Computed values

Compound, Symmetry, Method, Remark, Magnetization M [Bohr magnetons per atom]
hexagonal Mg1 Rh1 Tb1, "P6̄2m, No. 189", r²SCAN, 4f moments left out, 0.00
cubic Pd1 Ru1 Y2, "Fm3̄m, No. 225", r²SCAN+rVV10, -, 0.00
calcium oxide, -, PBE0, -, 0.00
orthorhombic In5 Y3, "Cmcm, No. 63", PBE, -, 0.00
TiCr4Ge3, I4/mcm, LDA, -, 0.00
tetragonal Li4 O4 S2, "I4₁/amd, No. 141", r²SCAN, -, 0.00
K2CaF4, Pbam, r²SCAN+rVV10, -, 0.00
trigonal Ho2 O2 Se1, "P3̄m1, No. 164", r²SCAN, 4f moments left out, 0.00
fergusonite LaNbO4, C2/c, r²SCAN+rVV10, -, 0.00
tetragonal Ba1 Li2 Se4 Si1, "I4̄2m, No. 121", r²SCAN, -, 0.00
trigonal Li3 Nb4 O8 Rb1, "P3̄m1, No. 164", r²SCAN, -, 0.00
cubic Ba2 H6 Li1 Na1, "Fm3̄m, No. 225", r²SCAN, -, 0.00